Computed values

When Ca2SeF2 (I4/mmm) is calculated with r²SCAN+D3(BJ), the calculated electronic band gap is 3.27 eV.

We ran HSE06 on YTi2N3 (I4/mmm) (at 6 GPa) (remark: without LO-TO splitting) and found that its highest-frequency Γ mode without LO–TO splitting is 628 cm-1.